First-principles data

| crystal | space group | theory | net magnetization [μB/atom] |
|---|---|---|---|
| Ti3NbMoGe3 | P4mm | rMS-RPBEl | 0.21 |